Calculated properties

ordered W$_{0.8125}$Mo$_{0.1875}$ in Amm2 was studied in DFT (r2SCAN), where its avg. Bader charge (W) equals -0.03 e and its avg. Bader charge (Mo) equals 0.13 e.
MoSb$_2$ in C2/m was studied in DFT (r2SCAN), where its avg. Bader charge (Mo) equals 0.34 e and its avg. Bader charge (Sb) equals -0.17 e.
Sc$_2$MnAg in P4/mmm was studied in DFT (r2SCAN), where its avg. Bader charge (Sc) equals 1.40 e, its avg. Bader charge (Mn) equals -1.25 e and its avg. Bader charge (Ag) equals -1.54 e.
C16H10FNOS in P-1 was studied in r2SCAN+rVV10, where its avg. Bader charge (C) equals 0.11 e, its avg. Bader charge (H) equals 0.09 e, its avg. Bader charge (O) equals -1.17 e, its avg. Bader charge (N) equals -1.26 e, its avg. Bader charge (S) equals 0.58 e and its avg. Bader charge (F) equals -0.70 e.
KCu$_2$Mg$_2$V$_3$O$_{12}$ in C2/c was studied in r2SCAN+U, where its avg. Bader charge (K) equals 0.86 e, its avg. Bader charge (Cu) equals 1.26 e, its avg. Bader charge (Mg) equals 1.77 e, its avg. Bader charge (V) equals 2.30 e and its avg. Bader charge (O) equals -1.15 e.
Within DFT (r2SCAN), beta-PdCu is found to have an avg. Bader charge (Pd) of -0.26 e and an avg. Bader charge (Cu) of 0.26 e.
Sc$_2$C in P6$_3$/mmc was studied in DFT (r2SCAN), where its avg. Bader charge (Sc) equals 1.19 e and its avg. Bader charge (C) equals -2.34 e.
Mg3PdGa12 in P4/mmm was studied in DFT (r2SCAN), where its avg. Bader charge (Mg) equals 1.58 e, its avg. Bader charge (Pd) equals -0.55 e and its avg. Bader charge (Ga) equals -0.35 e.
ordered Hf$_{0.5}$Zr$_{0.5}$ in Pmma was studied in DFT (r2SCAN), where its avg. Bader charge (Hf) equals -0.39 e and its avg. Bader charge (Zr) equals 0.39 e.
Ru$_2$AlAs in P4/mmm was studied in DFT (r2SCAN), where its avg. Bader charge (Ru) equals -0.99 e, its avg. Bader charge (Al) equals 2.05 e and its avg. Bader charge (As) equals -0.08 e.
Ba$_6$Pt$_2$Ag in R3 was studied in DFT (r2SCAN), where its avg. Bader charge (Ba) equals 0.89 e, its avg. Bader charge (Pt) equals -1.94 e and its avg. Bader charge (Ag) equals -1.44 e.
Within DFT (r2SCAN), MgAl$_5$S$_8$ in F$\bar{4}$3m is found to have an avg. Bader charge (Mg) of 1.67 e, an avg. Bader charge (Al) of 2.30 e and an avg. Bader charge (S) of -1.65 e.
Within DFT (r2SCAN), Pd$_7$InAs$_2$Te$_2$ in I4/mmm is found to have an avg. Bader charge (Pd) of -0.20 e, an avg. Bader charge (In) of 0.82 e, an avg. Bader charge (As) of 0.17 e and an avg. Bader charge (Te) of 0.11 e.
CrCo$_2$GaC in P4/mmm was studied in DFT (r2SCAN), where its avg. Bader charge (Cr) equals 0.91 e, its avg. Bader charge (Co) equals 0.19 e, its avg. Bader charge (Ga) equals 0.08 e and its avg. Bader charge (C) equals -1.38 e.
Sr$_4$Sn$_4$O$_{11}$ in Pm was studied in DFT (r2SCAN), where its avg. Bader charge (Sr) equals 1.61 e, its avg. Bader charge (Sn) equals 2.23 e and its avg. Bader charge (O) equals -1.40 e.
Within DFT (r2SCAN), Mg$_{14}$CuSn in P$\bar{6}$m2 is found to have an avg. Bader charge (Cu) of -2.92 e and an avg. Bader charge (Sn) of -3.00 e.
Ba2AgZrSe5 in Cmc21 was studied in r2SCAN+rVV10, where its avg. Bader charge (Ag) equals 0.27 e, its avg. Bader charge (Ba) equals 1.44 e, its avg. Bader charge (Zr) equals 2.06 e and its avg. Bader charge (Se) equals -1.04 e.
Within DFT (r2SCAN), BaY$_2$Si$_2$S$_8$ in Cc is found to have an avg. Bader charge (Ba) of 1.54 e, an avg. Bader charge (Y) of 2.08 e, an avg. Bader charge (Si) of 2.70 e and an avg. Bader charge (S) of -1.39 e.
V$_2$W$_5$Cr in Pbam was studied in DFT (r2SCAN), where its avg. Bader charge (V) equals 0.82 e, its avg. Bader charge (W) equals -0.35 e and its avg. Bader charge (Cr) equals 0.12 e.
Within r2SCAN+U, Ba$_4$Y$_2$Cu$_5$PdO$_{14}$ in Pmmm is found to have an avg. Bader charge (Ba) of 1.56 e, an avg. Bader charge (Y) of 2.25 e, an avg. Bader charge (Cu) of 1.11 e, an avg. Bader charge (Pd) of 0.99 e and an avg. Bader charge (O) of -1.23 e.
Ca$_6$PtAg in Amm2 was studied in DFT (r2SCAN), where its avg. Bader charge (Ca) equals 1.00 e, its avg. Bader charge (Pt) equals -3.11 e and its avg. Bader charge (Ag) equals -2.89 e.
Sr$_3$Zn$_3$Ga$_8$ in C2/m was studied in DFT (r2SCAN), where its avg. Bader charge (Sr) equals 1.32 e, its avg. Bader charge (Zn) equals -0.26 e and its avg. Bader charge (Ga) equals -0.40 e.
RbKTe$_5$ in Cm was studied in r2SCAN+rVV10, where its avg. Bader charge (Rb) equals 0.78 e, its avg. Bader charge (K) equals 0.82 e and its avg. Bader charge (Te) equals -0.32 e.
Ta$_2$PdSe$_7$ in C2/m was studied in r2SCAN+rVV10, where its avg. Bader charge (Pd) equals 0.13 e, its avg. Bader charge (Ta) equals 1.85 e and its avg. Bader charge (Se) equals -0.55 e.